{"formula": "Sn3GeTeS3Se4", "case": "two-dimensional structure", "xc": "r²SCAN", "remark": "doubtful: it includes the strain energy of another functional's geometry", "enthalpy of mixing from the two-dimensional end members Sn3GeS4Se4 and Sn3GeTe4Se4 of the same structure type [meV per atom]": -7.856}